Calculated properties

zinc-blende GaAs [F-43m], N on As's site next to Se on As's site, charge 0, spin 1/2, about Cs symmetry, nucleus: Ga with 1 N at 2.06 Å and 3 As at 2.50 to 2.52 Å, 3.36 Å from the atom with the most spin, mean of 2 alike by r²SCAN on HSE06 geometries (remark: this charge is never the stable one; the cell is far too small for this state; the isotropic part lacks core polarization; in a test radical the isotropic part was over 25% off the all-electron value) → A_iso(⁶⁹Ga) 467 MHz, anisotropic part (A∥ − a_iso)/2 of the ⁶⁹Ga hyperfine interaction 3.19 MHz
wurtzite GaN [P63mc], F on N's site next to Mn on Ga's site, charge +2, spin 2, about Cs symmetry, nucleus: Ga with 4 N at 1.94 to 1.98 Å, 3.14 Å from the atom with the most spin, mean of 2 alike by DFT-HSE06 (remark: the isotropic part lacks core polarization) → A_iso(⁶⁹Ga) 16.1 MHz, anisotropic part (A∥ − a_iso)/2 of the ⁶⁹Ga hyperfine interaction 1.19 MHz